Simulation summary

| compound | symmetry | system | method | remark | result |
|---|---|---|---|---|---|
| (001)-oriented Mg₂ZnO₃ surface | I4/mmm, No. 139 | film 12.7 angstroms in thickness | DFT (LDA) | - | electron affinity 2.6 eV |
| BaPbZr₂O₆ | Amm2, No. 38 | neutral Pb self-interstitial, 30-atom supercell, referenced to the pure elements | DFT-r2SCAN | doubtful: it includes the strain energy of another functional's geometry | formation energy 6.0 eV |
| Sc2AlN3 | P-3m1 | (10-10) surface, 8.1 Å film | DFT-PBEsol | - | electron affinity 3.2 eV |
| alpha-titanous chloride | - | two-dimensional crystal, layer number N = 1 | DFT (LDA) | doubtful: it includes the strain energy of another functional's geometry | formation energy -1.8 eV/atom |
| dipotassium monoxide (K₂O) | P3̄, No. 147 | (0001) surface, film 18.1 angstroms in thickness | PBE+D3(BJ) | - | computed band gap 0.8 eV |
| KAgAlF5 | Pmmm | - | PET-MAD-S 1.6 (machine-learned potential) | - | volume 15 Å³/atom |
| ScAlGa₆O₁₂ | P1, No. 1 | neutral Sc-on-Ga antisite (site 1 of 6), 40-atom supercell, referenced to the pure elements | SevenNet-l3i5 (machine-learned potential) | - | formation energy -4.2 eV |
| ordered Ge₀.₂₅Si₀.₇₅O₂ | Immm, No. 71 | Ge-site Sb, 1 out of 4 | DFT-PBE | - | computed widest gap near the Fermi level 2.266 eV; computed gap between filled and empty levels 0.000 eV |